DFT results

## wurtzite AlN with Zn on 8.33% of the cation sites and Si on 8.33% of the cation sites, (0001) film at -3% biaxial strain, one quasi-random Al40Zn4Si4N48 cell
r²SCAN+rVV10 results
remark: this method missed its lab check
piezoelectric coupling coefficient k$_t$^2: 2.2 %

## w-AlN with 25% In on the cation sublattice, ordered as complete columns parallel to c, variable-cell relaxation to zero stress, Al$_{36}$In$_{12}$N$_{48}$ supercell
hybrid DFT (HSE06) results
remark: the same calculation in r2SCAN+rVV10 missed its lab check
piezoelectric coupling coefficient k$_t$^2: 5.7 %

## GaN (wurtzite), Gd content 33.3% of cation sites, (0001) epitaxial film, +3% biaxial strain, alloy modeled by one Ga$_{32}$Gd$_{16}$N$_{48}$ SQS
DFT (PBEsol) results
remark: not checked against measurements
piezoelectric coupling coefficient k$_t$^2: 12.8 %

## wurtzite Al$_{0.75}$Sc$_{0.25}$N with hafnium substituted on 6.25% of cation sites and a compensating cation-vacancy concentration of 2.08% of cation sites, relaxed lattice parameters and positions (zero stress), one Al$_{32}$Sc$_{12}$Hf$_3$N$_{48}$ SQS, no configurational averaging
DFT-LDA results
remark: the same calculation in r2SCAN+rVV10 missed its lab check
piezoelectric coupling coefficient k$_t$^2: 24.7 %

## wurtzite Al0.75Sc0.25N with P on 2.08% of the anion sites, stress-free, one quasi-random Al36Sc12PN47 cell
hybrid DFT (HSE06) results
remark: the same calculation in r2SCAN+rVV10 missed its lab check
piezoelectric coupling coefficient k$_t$^2: 15.4 %

## wurtzite GaN with Mg on 16.7% of the cation sites and Zr on 16.7% of the cation sites, (0001) film at -2% biaxial strain, one quasi-random Ga32Mg8Zr8N48 cell
DFT-LDA results
remark: not checked against measurements
piezoelectric coupling coefficient k$_t$^2: 5.4 %

## wurtzite GaN with Mg on 12.5% of the cation sites and Ge on 12.5% of the cation sites, stress-free, one quasi-random Ga36Mg6Ge6N48 cell
hybrid DFT (HSE06) results
remark: not checked against measurements
piezoelectric coupling coefficient k$_t$^2: 2.1 %

## GaN (wurtzite), Er content 8.33% of cation sites, relaxed lattice parameters and positions (zero stress), one Ga$_{44}$Er$_4$N$_{48}$ SQS, no configurational averaging
DFT (r2SCAN) results
remark: not checked against measurements
piezoelectric coupling coefficient k$_t$^2: 2.9 %

## GaN (wurtzite), Y content 4.17% of cation sites, relaxed lattice parameters and positions (zero stress), one Ga$_{46}$Y$_2$N$_{48}$ SQS, no configurational averaging
DFT (r2SCAN) results
remark: not checked against measurements
piezoelectric coupling coefficient k$_t$^2: 2.0 %

## wurtzite-type GaN with magnesium substituted on 8.33% and zirconium on 8.33% of the cation sites, (0001) epitaxial film, 0% biaxial strain, alloy modeled by one Ga$_{40}$Mg$_4$Zr$_4$N$_{48}$ SQS
r²SCAN+rVV10 results
remark: not checked against measurements
piezoelectric coupling coefficient k$_t$^2: 4.3 %

## AlN (wurtzite), Sc content 50% of cation sites, (0001) epitaxial film, +2% biaxial strain, alloy modeled by one Al$_{24}$Sc$_{24}$N$_{48}$ SQS
DFT (r2SCAN) results
remark: the same calculation in r2SCAN+rVV10 missed its lab check
piezoelectric coupling coefficient k$_t$^2: 48.1 %

## wurtzite GaN with Gd on 16.7% of the cation sites, (0001) film at +1% biaxial strain, one quasi-random Ga40Gd8N48 cell
DFT-LDA results
remark: not checked against measurements
piezoelectric coupling coefficient k$_t$^2: 6.5 %